Simulation summary

ScAg2Zn2 (space group Cm); DFT-r2SCAN; single-crystal elastic constant C11 165 GPa; single-crystal elastic constant C12 79.9 GPa; single-crystal elastic constant C13 42.6 GPa; single-crystal elastic constant C22 166 GPa; single-crystal elastic constant C23 42.5 GPa; single-crystal elastic constant C33 211 GPa
P5Sr8Te (space group I-4); r2SCAN+rVV10; single-crystal elastic constant C16 2.0 GPa
C6H2Ag2N2O4 (space group P43); r2SCAN+rVV10; single-crystal elastic constant C11 82.0 GPa; single-crystal elastic constant C12 38.3 GPa; single-crystal elastic constant C13 25.2 GPa; single-crystal elastic constant C33 36.5 GPa; single-crystal elastic constant C44 7.7 GPa; single-crystal elastic constant C66 25.2 GPa
CrPt9Zn2 (space group P4/mmm); DFT-r2SCAN; single-crystal elastic constant C11 320 GPa; single-crystal elastic constant C12 185 GPa; single-crystal elastic constant C13 197 GPa; single-crystal elastic constant C33 316 GPa; single-crystal elastic constant C44 110 GPa; single-crystal elastic constant C66 97.1 GPa
Al2FeY (space group Cmcm); DFT-r2SCAN; single-crystal elastic constant C11 148 GPa; single-crystal elastic constant C12 52.5 GPa; single-crystal elastic constant C13 89.1 GPa; single-crystal elastic constant C22 139 GPa; single-crystal elastic constant C23 35.6 GPa; single-crystal elastic constant C33 142 GPa
Cd5HgO6 (space group C2/m); DFT-r2SCAN; single-crystal elastic constant C46 -11.1 GPa
C4H5EuN2O7S (space group P2_1/c); r2SCAN+rVV10; single-crystal elastic constant C46 -1.0 GPa
La2O2Se (space group P6_3/mmc); DFT-r2SCAN; single-crystal elastic constant C11 153 GPa; single-crystal elastic constant C12 72.1 GPa; single-crystal elastic constant C13 63.4 GPa; single-crystal elastic constant C33 176 GPa; single-crystal elastic constant C44 53.5 GPa
In5LaMn (space group P4/mmm); DFT-r2SCAN; single-crystal elastic constant C11 95.5 GPa; single-crystal elastic constant C12 20.6 GPa; single-crystal elastic constant C13 40.8 GPa; single-crystal elastic constant C33 96.9 GPa; single-crystal elastic constant C44 32.7 GPa; single-crystal elastic constant C66 29.6 GPa
Pd2InSe3 (space group P-3m1); DFT-r2SCAN; single-crystal elastic constant C11 96.9 GPa; single-crystal elastic constant C12 43.6 GPa; single-crystal elastic constant C13 41.7 GPa; single-crystal elastic constant C33 68.7 GPa; single-crystal elastic constant C44 30.1 GPa; single-crystal elastic constant C14 15.4 GPa
B4ErV (space group Pbam); DFT-r2SCAN; single-crystal elastic constant C11 517 GPa; single-crystal elastic constant C12 81.0 GPa; single-crystal elastic constant C13 101 GPa; single-crystal elastic constant C22 518 GPa; single-crystal elastic constant C23 110 GPa; single-crystal elastic constant C33 382 GPa
CrLaSe3 (space group Pnma); DFT-r2SCAN; single-crystal elastic constant C11 98.3 GPa; single-crystal elastic constant C12 51.3 GPa; single-crystal elastic constant C13 60.2 GPa; single-crystal elastic constant C22 143 GPa; single-crystal elastic constant C23 43.2 GPa; single-crystal elastic constant C33 131 GPa